thermal ALD of Cu on Cu(111) from [CuCl]3, then HCOOH, doses: 10 Pa for 2 s then 100 Pa for 10 s, with 5 s purges by a mean-field microkinetic model on r²SCAN+rVV10//rev-vdW-DF2 (worse than guessing on published processes) (remark: this model missed its lab check; growth may be false or begin too cold, as the functionals may put it too far downhill; no growth of Cu) -> net growth per cycle (GPC) of Cu at 100 °C 0.00 atoms/nm², net growth per cycle (GPC) of Cu at 200 °C 0.058 atoms/nm²